Calculated properties

r2SCAN+U (on a learned potential's structures, which DFT didn't relax again where its forces were small, with any size correction from that potential's own relaxations) run on hexagonal FeF₃ [P6₃22, #182], ion: Li, by: interstitial, directions: 1 finished: migration energy of interstitial lithium = 0.37 eV